* ordered Ta0.5Nb0.5W0.5Mo1.5 [Pm]: r2SCAN meta-GGA avg. 1NN shell distance (Mo site) 2.939 Å